Computed values

PET-OMat-S (machine-learned potential) predicts that Ca2Rh3Cd in R-3m has a shear modulus (VRH average) of 38.70 GPa, a Young's modulus (Voigt–Reuss–Hill average) of 102.4 GPa, an elastic constant C$_{11}$ of 156.3 GPa, an elastic constant C$_{12}$ of 76.18 GPa, an elastic constant C$_{13}$ of 60.98 GPa and an elastic constant C$_{33}$ of 162.1 GPa.